S substituting for Co at the coincidence interface of Si-terminated CoSi2(111) with Ru(0001) (one solute atom per 0.86 nm², matched at 7:13 surface cells, rotated by 5.2°, Ru strained by 2% and 2%) was studied in PBEsol (remark: not checked against measurements; an idealized interface, with no sites tried inside the Ru), where its energy change on moving the solute from a substitutional site in bulk CoSi2 to the most stable segregation site equals -0.35 eV.

Within rev-vdW-DF2, Ni adlayer on the Si-terminated NiSi2(111) surface (cell cross-section 1.15 nm^2) (remark: not checked against measurements) is found to have an adlayer formation energy per adsorbate at 0.9/nm², with bulk Ni as the reference state of -0.28 eV and an adlayer formation energy per adsorbate at 2.6/nm², with bulk Ni as the reference state of -0.30 eV.

Within HSE06, a near-interface Si dangling bond with three Si neighbours in HfO2/SiO2/Si(001) (bottom interface Si(001)/SiO2, no. 4, 0.7 Å on the Si side) (remark: one site in one model) is found to have a total spin magnetic moment (q = -1) of 0.00 μB, a d_min of the Si atom (bond to Si, q = -1) of 2.354 Å and a net atomic charge on the Si atom from IAO population analysis, charge state -1 of -0.34 e.

Within ωB97M-V//ωB97X-D3(BJ), the gas-phase dissociation HfOCl → HfO + Cl (remark: not checked against measurements) is found to have a BDE at 0 K of 4.17 eV.

Within ωB97M-V//PBE0-D3(BJ), gaseous IrCp(C2H4)2 is found to have a ground-state multiplicity of 1.

An O atom (bonded to 2 In, 1 Ga and 1 Zn; to 1 In, 1 Ga and 1 Zn without the defect; 2.85 Å from the defect) at interstitial H (charge -1; as H on metal; nearest metals Zn at 1.6 Å, Zn at 1.8 Å, Ga at 3.0 Å, Zn at 3.4 Å and Zn at 3.4 Å) in amorphous InGaZnO4 (cooled at 3 K/ps) was studied in LAK on r2SCAN geometries (remark: such values missed their lab check; a learned potential made the glass; usually not the lowest form at this charge; includes a lasting rearrangement of the glass), where its ¹⁷O quadrupolar coupling constant C_Q equals 2.22 MHz.

the gas-phase protolysis Pt(acac)2 + HCOOH → Pt(HCOO)(acac) + Hacac (Hacac: acetylacetone (enol), acac: acetylacetonate) was studied in PW6B95-D3(BJ)//ωB97X-D3(BJ) (remark: the same calculation in ωB97M-V missed its lab check on activation energies; part of the path wasn't followed, so the barrier may be higher), where its activation enthalpy at 298 K relative to the separated reactants on the singlet surface equals 44.5 kJ mol⁻¹.

lutetium-doped wurtzite AlN (25% of cation sites) (σ = 0, monodomain, single SQS configuration, Al36Lu12N48) was studied in LDA (remark: the same calculation in r2SCAN+rVV10 missed its lab check), where its piezoelectric modulus d33 equals 15.1 pm/V, its piezoelectric modulus d31 equals -6.1 pm/V, its piezoelectric modulus d15 equals -3.6 pm/V and its clamped-film piezoelectric coefficient d33,f along c equals 8.76 pm/V.

Within transition-state theory on RPBE with r2SCAN+rVV10's prefactor, an isolated Ir adatom at an Ta-alloyed A-type step edge on Ir(111) (Ta in alternate edge sites) (remark: the same calculation in r2SCAN+rVV10 missed its lab check on barriers; the added element's arrangement is assumed) is found to have a k_hop,down per path (T = 25 °C) of 21000 s⁻¹, a k_hop,down per path (T = 100 °C) of 880000 s⁻¹, a k_hop,down per path (T = 250 °C) of 6.1e+07 s⁻¹ and a k_hop,down per path (T = 400 °C) of 6.5e+08 s⁻¹.

Within rev-vdW-DF2, SiO* → O* + Si* on W(110) (remark: this method missed its lab check) is found to have a barrier height from the adsorbed reactant to the transition state of 0.11 eV and a transition-state energy relative to the gas-phase reactant of -3.31 eV.

One HF molecule in a-SiO2 with OH:Si = 1:6 (Si36O75H6 cell) was studied in transition-state theory on r2SCAN on r2SCAN+rVV10 geometries (remark: not checked against measurements; the glass is a bond-switching model; uncertain by an order of magnitude or more; a real film may be far more permeable; in some cells a lower path may be missing), where its log₁₀[P/(mol m⁻¹ s⁻¹ Pa⁻¹)] for the dilute gas at 200 °C, 5-cell median equals -16.9 and its log₁₀[P/(mol m⁻¹ s⁻¹ Pa⁻¹)] for the dilute gas at 400 °C, 5-cell median equals -16.3.

GaMe3 adsorbed on Si(110), with one H on each top Si atom (coverage 0.80 per nm², intact) was studied in ωB97M-V//r2SCAN+rVV10 (remark: not checked against measurements), where its E_ad (negative values indicate attraction to the surface) equals -0.46 eV.

An ordered monolayer of the sulfonic acid C8H18O3S (R-SO3H → RSO3* + ½ H2, R = octyl) on clean Ru(0001) (coverage 3.17 molecules nm⁻², 1 per surface cell) was studied in optB88-vdW on rev-vdW-DF2 geometries (remark: not checked against measurements; noisy by about 0.05 eV), where its substrate workfunction (WF) before SAM deposition equals 5.32 eV.

RuCp2 adsorbed on bare In0.5Ga0.5As(110) (associative (non-dissociative) adsorption at 0.69 nm⁻²) was studied in r2SCAN+rVV10 (remark: this method missed its lab check; the alloy is an ordered stand-in), where its E_ad (negative values indicate attraction to the surface) equals -0.79 eV.

Within ωB97X-D3(BJ), the gas-phase ligand-exchange reaction RhCl(PF3)2 + SiH3N(CH3)2 → Rh(N(CH3)2)(PF3)2 + SiH3Cl is found to have a new Rh–N bond length in the first product of 1.91 Å, a MBO(Rh–N) for the new bond in the first product of 0.93, a Rh Hirshfeld charge (first product) of 0.11 e, a d(Si–Cl) of the new bond in the second product of 2.05 Å, a second-product Mayer bond order for the newly created Si–Cl bond of 1.13 and a Hirshfeld charge at the Si center of the second product of 0.34 e.

Within r2SCAN + Boltzmann transport with a constant relaxation time, dhcp La (r²SCAN geometry) (remark: this method missed its lab check on Hall coefficients for a constant mean free path; the structure isn't fully relaxed; the lattice has imaginary phonons at 295 K in one or more functionals) is found to have a low-field Hall coefficient R_0 for H ∥ a at T = 295 K of -0.618 ×10⁻¹⁰ m³/C, a low-field ordinary R_H (295 K, H ∥ c) of -2.84 ×10⁻¹⁰ m³/C and an ordinary Hall effect (OHE) coefficient averaged over orientations at 295 K (weak field, negative for electrons) of -1.36 ×10⁻¹⁰ m³/C.